| formula | space group | functional | remark | hole effective mass (harmonic mean over directions) [m₀] |
|---|---|---|---|---|
| cubic double perovskite strontium aluminum tantalate | - | HSE06 | doubtful | 1.095 |
| LiSeAsO | Cm | optPBE-vdW | doubtful | 0.178 |